Compound, Symmetry, Functional, Theoretical E_gap [eV]
cubic calcium monosilicide (CaSi), F-43m, PBE+D3(BJ), 0.00
rhombohedral ScLaB2O6, R-3, PBE0, 7.50